{"formula": "Li3WO3H3", "sg": "R3", "xc": "DFT-PBEsol", "arithmetic mean of the Voigt and Reuss shear moduli [GPa]": 24.14, "polycrystalline Young's modulus (Hill) [GPa]": 62.29, "second-order elastic constant C11 [GPa]": 108.1, "second-order elastic constant C12 [GPa]": 39.77, "second-order elastic constant C13 [GPa]": 23.19}
{"formula": "Hf3FeRh2", "sg": "P4/mmm, tetragonal", "xc": "MACE-MPA-0 (machine-learned potential)", "arithmetic mean of the Voigt and Reuss shear moduli [GPa]": 46.59, "polycrystalline Young's modulus (Hill) [GPa]": 127.3, "second-order elastic constant C11 [GPa]": 210.5, "second-order elastic constant C12 [GPa]": 120.9, "second-order elastic constant C13 [GPa]": 139.0, "second-order elastic constant C33 [GPa]": 203.1}
{"formula": "Ba2ZrTaO6", "sg": "Fm-3m", "xc": "SevenNet-l3i5 (machine-learned potential)", "arithmetic mean of the Voigt and Reuss shear moduli [GPa]": 72.55, "polycrystalline Young's modulus (Hill) [GPa]": 188.4, "second-order elastic constant C11 [GPa]": 286.2, "second-order elastic constant C12 [GPa]": 90.39, "second-order elastic constant C44 [GPa]": 59.27, "Poisson's ratio from the Hill-averaged bulk and shear moduli": 0.298}
{"formula": "Au3Sb", "sg": "Pm-3m, cubic", "xc": "PET-OMat-S (machine-learned potential)", "arithmetic mean of the Voigt and Reuss shear moduli [GPa]": 15.87, "polycrystalline Young's modulus (Hill) [GPa]": 45.30, "second-order elastic constant C11 [GPa]": 132.2, "second-order elastic constant C12 [GPa]": 88.78, "second-order elastic constant C44 [GPa]": 12.85, "Poisson's ratio from the Hill-averaged bulk and shear moduli": 0.427}
{"formula": "FePbGe", "sg": "Ima2, orthorhombic", "xc": "MACE-MPA-0 (machine-learned potential)", "arithmetic mean of the Voigt and Reuss shear moduli [GPa]": 30.04, "polycrystalline Young's modulus (Hill) [GPa]": 78.76, "Poisson's ratio from the Hill-averaged bulk and shear moduli": 0.311, "longitudinal acoustic velocity (polycrystalline average) [km/s]": 3.316, "speed of sound (shear waves, polycrystal) [km/s]": 1.736, "Debye temperature derived from elastic moduli [K]": 218.0}
{"formula": "Cd5Hg2Te7", "sg": "R3m, rhombohedral", "xc": "Stillinger-Weber (force field)", "arithmetic mean of the Voigt and Reuss shear moduli [GPa]": 18.24, "polycrystalline Young's modulus (Hill) [GPa]": 47.88, "second-order elastic constant C11 [GPa]": 69.07, "second-order elastic constant C12 [GPa]": 30.51, "second-order elastic constant C13 [GPa]": 28.05, "second-order elastic constant C33 [GPa]": 71.40}
{"formula": "HfPd", "sg": "P4/nmm, tetragonal", "xc": "PET-MAD-S 1.6 (machine-learned potential)", "arithmetic mean of the Voigt and Reuss shear moduli [GPa]": 42.28, "polycrystalline Young's modulus (Hill) [GPa]": 113.1, "second-order elastic constant C11 [GPa]": 139.1, "second-order elastic constant C12 [GPa]": 101.3, "second-order elastic constant C13 [GPa]": 101.6, "second-order elastic constant C33 [GPa]": 159.8}
{"formula": "Hf2CoSi2", "sg": "C2/m", "xc": "SevenNet-0 (machine-learned potential)", "arithmetic mean of the Voigt and Reuss shear moduli [GPa]": 52.87, "polycrystalline Young's modulus (Hill) [GPa]": 143.6, "Poisson's ratio from the Hill-averaged bulk and shear moduli": 0.358, "longitudinal acoustic velocity (polycrystalline average) [km/s]": 4.877, "speed of sound (shear waves, polycrystal) [km/s]": 2.293, "Debye temperature derived from elastic moduli [K]": 307.6}
{"formula": "CoCu5", "sg": "C2/m, monoclinic", "xc": "MACE-MPA-0 (machine-learned potential)", "arithmetic mean of the Voigt and Reuss shear moduli [GPa]": 54.20, "polycrystalline Young's modulus (Hill) [GPa]": 143.8, "Poisson's ratio from the Hill-averaged bulk and shear moduli": 0.326, "longitudinal acoustic velocity (polycrystalline average) [km/s]": 4.882, "speed of sound (shear waves, polycrystal) [km/s]": 2.480, "Debye temperature derived from elastic moduli [K]": 363.2}
{"formula": "AgNi2VS4", "sg": "P-42m, tetragonal", "xc": "MACE-MPA-0 (machine-learned potential)", "arithmetic mean of the Voigt and Reuss shear moduli [GPa]": 11.73, "polycrystalline Young's modulus (Hill) [GPa]": 30.94, "second-order elastic constant C11 [GPa]": 66.90, "second-order elastic constant C12 [GPa]": 16.19, "second-order elastic constant C13 [GPa]": 14.79, "second-order elastic constant C33 [GPa]": 39.12}
{"formula": "Mg2Zn3S2Te3", "sg": "R3m, rhombohedral", "xc": "PET-MAD-S 1.6 (machine-learned potential)", "arithmetic mean of the Voigt and Reuss shear moduli [GPa]": 18.17, "polycrystalline Young's modulus (Hill) [GPa]": 48.49, "second-order elastic constant C11 [GPa]": 80.03, "second-order elastic constant C12 [GPa]": 32.60, "second-order elastic constant C13 [GPa]": 30.63, "second-order elastic constant C33 [GPa]": 92.45}
{"formula": "Ba3ScMn2O9", "sg": "P-3m1, trigonal", "xc": "CHGNet 0.3.0 (machine-learned potential)", "remark": "not the ground state", "arithmetic mean of the Voigt and Reuss shear moduli [GPa]": 57.66, "polycrystalline Young's modulus (Hill) [GPa]": 148.4, "second-order elastic constant C11 [GPa]": 193.9, "second-order elastic constant C12 [GPa]": 78.36, "second-order elastic constant C13 [GPa]": 74.71, "second-order elastic constant C33 [GPa]": 201.4}
{"formula": "NaBiTi2O6 (NBT)", "sg": "C2/c, monoclinic", "xc": "MACE-MPA-0 (machine-learned potential)", "arithmetic mean of the Voigt and Reuss shear moduli [GPa]": 20.72, "polycrystalline Young's modulus (Hill) [GPa]": 54.73, "Poisson's ratio from the Hill-averaged bulk and shear moduli": 0.321, "longitudinal acoustic velocity (polycrystalline average) [km/s]": 4.252, "speed of sound (shear waves, polycrystal) [km/s]": 2.183, "Debye temperature derived from elastic moduli [K]": 287.8}
{"formula": "UO2H2", "sg": "R-3m, rhombohedral", "xc": "SevenNet-l3i5+D3(BJ) (machine-learned potential)", "arithmetic mean of the Voigt and Reuss shear moduli [GPa]": 17.19, "polycrystalline Young's modulus (Hill) [GPa]": 44.29, "second-order elastic constant C11 [GPa]": 100.3, "second-order elastic constant C12 [GPa]": 53.06, "second-order elastic constant C13 [GPa]": 2.15, "second-order elastic constant C33 [GPa]": 45.29}
{"formula": "Pb2Si7C", "sg": "R3m", "xc": "PET-OMat-S (machine-learned potential)", "arithmetic mean of the Voigt and Reuss shear moduli [GPa]": 39.69, "polycrystalline Young's modulus (Hill) [GPa]": 100.1, "second-order elastic constant C11 [GPa]": 126.8, "second-order elastic constant C12 [GPa]": 41.92, "second-order elastic constant C13 [GPa]": 37.12, "second-order elastic constant C33 [GPa]": 143.8}
{"formula": "Mg2Y2O5", "sg": "P63/mmc", "xc": "DFT-r2SCAN", "arithmetic mean of the Voigt and Reuss shear moduli [GPa]": 52.35, "polycrystalline Young's modulus (Hill) [GPa]": 138.2, "second-order elastic constant C11 [GPa]": 217.1, "second-order elastic constant C12 [GPa]": 135.3, "second-order elastic constant C13 [GPa]": 64.14}
{"formula": "ZrPtGe", "sg": "Pnma, orthorhombic", "xc": "PET-MAD-S 1.6 (machine-learned potential)", "arithmetic mean of the Voigt and Reuss shear moduli [GPa]": 68.63, "polycrystalline Young's modulus (Hill) [GPa]": 179.3, "Poisson's ratio from the Hill-averaged bulk and shear moduli": 0.306, "longitudinal acoustic velocity (polycrystalline average) [km/s]": 4.608, "speed of sound (shear waves, polycrystal) [km/s]": 2.435, "Debye temperature derived from elastic moduli [K]": 314.2}
{"formula": "Li3MgO", "sg": "Pm-3m", "xc": "MACE-MPA-0 (machine-learned potential)", "arithmetic mean of the Voigt and Reuss shear moduli [GPa]": 23.26, "polycrystalline Young's modulus (Hill) [GPa]": 57.89, "second-order elastic constant C11 [GPa]": 55.97, "second-order elastic constant C12 [GPa]": 28.63, "second-order elastic constant C44 [GPa]": 33.21, "Poisson's ratio from the Hill-averaged bulk and shear moduli": 0.244}
{"formula": "Y2ScInN4", "sg": "Pmm2, orthorhombic", "xc": "PET-OMat-S (machine-learned potential)", "arithmetic mean of the Voigt and Reuss shear moduli [GPa]": 93.78, "polycrystalline Young's modulus (Hill) [GPa]": 236.1, "Poisson's ratio from the Hill-averaged bulk and shear moduli": 0.259, "longitudinal acoustic velocity (polycrystalline average) [km/s]": 6.911, "speed of sound (shear waves, polycrystal) [km/s]": 3.942, "Debye temperature derived from elastic moduli [K]": 547.2}
{"formula": "Mg2NaAlSe4", "sg": "I-42m, tetragonal", "xc": "DFT-r2SCAN", "arithmetic mean of the Voigt and Reuss shear moduli [GPa]": 14.01, "polycrystalline Young's modulus (Hill) [GPa]": 37.90, "second-order elastic constant C11 [GPa]": 67.52, "second-order elastic constant C12 [GPa]": 35.27, "second-order elastic constant C13 [GPa]": 39.25}
{"formula": "YPd2", "sg": "Fd-3m, cubic", "xc": "DFT-PBEsol", "arithmetic mean of the Voigt and Reuss shear moduli [GPa]": 50.14, "polycrystalline Young's modulus (Hill) [GPa]": 134.2, "second-order elastic constant C11 [GPa]": 182.8, "second-order elastic constant C12 [GPa]": 115.8, "second-order elastic constant C44 [GPa]": 65.75, "Poisson's ratio from the Hill-averaged bulk and shear moduli": 0.338}
{"formula": "HfZrSnO6", "sg": "P3m1, trigonal", "xc": "MACE-MPA-0 (machine-learned potential)", "arithmetic mean of the Voigt and Reuss shear moduli [GPa]": 94.28, "polycrystalline Young's modulus (Hill) [GPa]": 250.3, "second-order elastic constant C11 [GPa]": 374.6, "second-order elastic constant C12 [GPa]": 156.2, "second-order elastic constant C13 [GPa]": 208.3, "second-order elastic constant C33 [GPa]": 289.0}
{"formula": "CaSrPBr", "sg": "R3m", "xc": "DFT-PBEsol", "arithmetic mean of the Voigt and Reuss shear moduli [GPa]": 21.08, "polycrystalline Young's modulus (Hill) [GPa]": 52.71, "second-order elastic constant C11 [GPa]": 71.40, "second-order elastic constant C12 [GPa]": 21.98, "second-order elastic constant C13 [GPa]": 20.56}
{"formula": "Ti3Cu5Al2", "sg": "P4/mmm, tetragonal", "xc": "EAM (force field)", "arithmetic mean of the Voigt and Reuss shear moduli [GPa]": 31.62, "polycrystalline Young's modulus (Hill) [GPa]": 84.55, "second-order elastic constant C11 [GPa]": 129.0, "second-order elastic constant C12 [GPa]": 60.16, "second-order elastic constant C13 [GPa]": 80.66, "second-order elastic constant C33 [GPa]": 87.17}